First-principles data

At the GGA-PBEsol level, a (11-20) slab of AgPt2 (P-3m1) (t_film = 12.4 Å) shows a work function of 5.00 eV.

According to BLYP, the (110) surface of MgHfZrZn (P4mm) (8.7 Å film) has a work function of 2.70 eV.